compound & space group & case & theory & remark & isotropic hyperfine coupling constant of ¹⁷⁷Hf [MHz] & ¹⁷⁷Hf anisotropic hyperfine parameter b (A∥ = a + 2b) [MHz] \\
\hline
monoclinic HfO2 & P21/c & Nb on Hf's site next to interstitial F, charge +1, spin 1/2, about C1 symmetry, nucleus: Hf with 7 O at 2.05 to 2.26 Å, 3.01 Å from the atom with the most spin & PBEsol on HSE06 geometries & the isotropic part lacks core polarization & -3.71 & -0.15 \\